First-principles data

K3Na2Cl5 in Immm, (100) surface, 6.2 Å film; PBEsol; electron affinity (EA) 1.69 eV
SnSi2 in Imma, (100) surface, 4.0 Å film, hydrogen-capped; PBEsol; electron affinity (EA) 3.52 eV
α-tin(II) sulfide(110), 7.6 Å slab; PBE; electron affinity (EA) 4.05 eV [observed: SnS (Pnma): electron affinity = 3.65 eV (single crystal, 300 K, XPS and IPES)]
BiSb5Te9 in Cm, sheet, 2 layers; r²SCAN+rVV10; electron affinity (EA) 4.32 eV